hydroxylated monoclinic HfO2(-111), with 2.3 terminal OH and 2.3 bridging OH per nm², Hf atom (in C9H21HfO3; bonded to 3 O, and to 2 O of the surface) of the adsorbed product of the step O-H* + Hf(OiPr)4 → O-Hf(OiPr)3* + iPrOH, coverage 0.76 per nm² by HSE06 ΔSCF on r²SCAN+rVV10 geometries (remark: its lab check passed, but had no case like this; its calibration, in a metal, may not carry over; the product may have lower forms; less sure for a transition metal in a compound) -> binding energy Eb of the hafnium 4f7/2 level with respect to the vacuum level of the surface without adsorbates (calibrated to one measured line) 21.26 eV